Simulation summary

| crystal | symmetry | case | method | remark | E_vac − E_CBM [eV] | experimental value |
|---|---|---|---|---|---|---|
| zincblende aluminum antimonide(110) slab | - | 4.4 Å thick | SCAN | - | 3.8 | electron affinity = 3.65 eV (single crystal, (110) face, photoelectric threshold minus gap) |
| Mg4Se3Te | Cm | (010) surface, 10.8 Å film | PBEsol | - | 3.5 | - |
| PtSn2S4Se2 | C2/m | isolated sheet, 2-layer stack | PBE+D3(BJ) | - | 5.0 | - |
| VReS3Te | Pmn2_1 | isolated sheet, 1 ML | LDA | doubtful | 4.0 | - |
| AgSbBr4 | P2/m | isolated sheet, 2-layer stack | LDA | - | 5.0 | - |
| AgBaAs(11-20) slab | P6_3/mmc | 4.6 Å thick | PBEsol | - | 2.6 | - |
| wurtzite Si0.5Ge0.5(10-10) slab | P6_3mc | H-passivated thin film, t = 6.8 Å | HSE06@PBE | - | 3.2 | - |
| rock-salt PbTe | Fm-3m | (001) surface, 16.1 Å film | HSE06@PBE | - | 3.6 | PbTe (cubic, Fm-3m): electron affinity = 4.6 eV (298 K) |